DFT results

Within DFT (r2SCAN), Sn on Ga's site with added H near the interface of amorphous SiO2 on amorphous InGaZnO4 (6.3 Å into the amorphous InGaZnO4 from interface 1) (remark: one site in one model; an unsure charge correction; not checked against measurements) is found to have a binding energy E_b referenced to an isolated H atom, positive for a bound state, for the Fermi level at the valence band maximum of amorphous InGaZnO4 of 4.55 eV, an E_bind of H (isolated-atom reference, positive = stable against loss of the atom), E_F at mid-gap of amorphous InGaZnO4 of 3.80 eV and an E_bind of H (isolated-atom reference, positive = stable against loss of the atom), E_F at the amorphous InGaZnO4 CBM of 3.04 eV.

Within HISS, missing O atom with H added, near the boundary of amorphous Al2O3 on amorphous In3GaZn2O8 (0.6 Å into the a-In3GaZn2O8 from interface 2) (remark: one site in one model; not checked against measurements) is found to have a binding energy with respect to atomic H (positive = exothermic binding), q = +1 → +1 of 3.47 eV.

an N dangling bond (backed by two Si) with added H near the interface of nitrided SiO2 on Si(110) (distance from interface 2 into the Si: 0.2 Å) was studied in hybrid DFT (HSE06) (remark: one site in one model; the defect moves or rebonds away from this site; a lower structure may be missing; this method missed its lab check), where its binding energy with respect to atomic H (positive = exothermic binding), q = 0 → 0 equals 3.41 eV, its BE relative to gas-phase atomic H (E_F − E_V = 0 in Si, positive = favorable binding) equals 2.82 eV, its binding energy E_b with respect to a free H atom (E_F at Si mid-gap, E_b > 0 if bound) equals 3.39 eV and its binding energy E_b with respect to a free H atom (E_F at the Si CBM, E_b > 0 if bound) equals 3.41 eV.